Simulation summary

Crystal  System  Functional  Remark  Result
Ge–N bond cleavage in GeF3-NHGe(OH)3 (a cluster model of an oxidized germanium nitride surface) by HF in aqueous solution  associative pathway, 3 additional explicit waters, etchant concentration 1 mol/L  ωB97M-V/SMD//B3LYP-D4  this method missed its lab check; the change with temperature is unreliable  Gibbs energy barrier at 80 °C (largest rise from the reactants or any minimum reached first, even off the path) 57.3 kJ/mol; log10 of the Eyring rate per bond in s⁻¹ (80 °C, 1 mol/L of etchant) 4.4
4H-SiC  Co incorporated on the C sublattice, 4H phase, k site of the C sublattice, net charge +1, off-center relaxation of Co to a vacancy–interstitial-type geometry  r²SCAN + T-matrix  not checked against measurements; the defect's scattering is probably a little low; a charged defect's resonance can depend on the cell's size  lowest resonant phonon-scattering frequency (sharp or broad, from the scattering phase shifts) 3.2 THz